Simulation summary

Formula; Case; Theory; Remark; Result
surface reaction CN(a) → C(a) + N(a) on the Mo(111) facet; -; rev-vdW-DF2; this method missed its lab check; transition-state energy relative to the adsorbed reactant 0.78 eV
reaction CHNH2* → NH2* + CH* on Si/Ti-terminated C54-TiSi2(131) (axes a < b < c); -; optB88-vdW//rev-vdW-DF2; the same calculation in rev-vdW-DF2 missed its lab check; transition-state energy relative to the adsorbed reactant 0.72 eV
CH3C(C)CHC(CH2)CH3(ads) → CH3C(C)CHC(CH)CH3(ads) + H(ads) on the Ru(0001) surface; -; r2SCAN+rVV10//rev-vdW-DF2; the same calculation in rev-vdW-DF2 missed its lab check; transition-state energy relative to the adsorbed reactant 0.26 eV
reaction Pt(Cp)* → Pt* + (Cp)* on Si-terminated PtSi(011) (axes b < a < c); -; RPBE//rev-vdW-DF2; "the saddle has no imaginary mode on a rigid slab; the top lies below the separated reactants or products"; transition-state energy relative to the adsorbed reactant 0.30 eV
reaction AlCpI* → Al(Cp)* + I* on Al/Sc-terminated Al3Sc(111); -; r2SCAN+rVV10//rev-vdW-DF2; the same calculation in rev-vdW-DF2 missed its lab check; transition-state energy relative to the adsorbed reactant 0.06 eV
elementary step Ir(C2H4)* → Ir* + C2H4* over the (111) facet of iridium with zinc preadsorbed at 9.7 atoms nm⁻²; surface cell area 1.03 nm²; rev-vdW-DF2; "this method missed its lab check on clean surfaces' barriers; the surface itself rearranges; only an estimate, as no saddle converged"; "transition-state energy relative to the adsorbed reactant 1.66 eV; ETS − E(separately adsorbed products) 0.70 eV"
CH3N(CH3)CH2C(CH3)(O)O(ads) → CH3N(CH2)CH2C(CH3)(O)O(ads) + H(ads) on the Cu(111) surface; -; RPBE//rev-vdW-DF2; -; transition-state energy relative to the adsorbed reactant 0.89 eV
breakdown of CF3CO* into CF3* and CO* on an Rh(111) surface carrying a preadsorbed N layer of 4.0 atoms per nm²; surface cell area 1.01 nm²; RPBE//rev-vdW-DF2; -; "transition-state energy relative to the adsorbed reactant 1.49 eV; ETS − E(separately adsorbed products) 2.37 eV; ΔETS relative to the clean surface (gas-phase reference for both) 0.40 eV"
elementary step SiF4* + * → SiF3* + F* on NiSi2(111) with Si termination; -; r2SCAN+rVV10//rev-vdW-DF2; the same calculation in rev-vdW-DF2 missed its lab check; "transition-state energy relative to the adsorbed reactant 1.08 eV; energy of the activated complex relative to the reactant in the gas phase 0.84 eV"
reaction Al(CH3CH(CH2)CH3)* → Al* + CH3CH(CH2)CH3* on Al-terminated θ-CuAl2(001); -; r2SCAN+rVV10//rev-vdW-DF2; "the same calculation in rev-vdW-DF2 missed its lab check; the saddle has no imaginary mode on a rigid slab"; transition-state energy relative to the adsorbed reactant 0.47 eV
the reaction Ti(N(CH3)2)2(NH2)Cl* → Ti(N(CH3)2)2(HCl)(NH)* on N/Ti-terminated TiN(100); -; r2SCAN+rVV10//rev-vdW-DF2; the same calculation in rev-vdW-DF2 missed its lab check; transition-state energy relative to the adsorbed reactant 2.75 eV
splitting of chemisorbed CH2OH into adsorbed HCHO and a hydrogen adatom on Si-terminated MoSi2(112) with the tetragonal structure; -; r2SCAN+rVV10//rev-vdW-DF2; the same calculation in rev-vdW-DF2 missed its lab check; transition-state energy relative to the adsorbed reactant 0.98 eV
(CH3)2NNH2* → N(CH3)2* + NH2* on W(110); -; r2SCAN+rVV10//rev-vdW-DF2; the same calculation in rev-vdW-DF2 missed its lab check; "transition-state energy relative to the adsorbed reactant 0.40 eV; energy of the activated complex relative to the reactant in the gas phase -1.73 eV"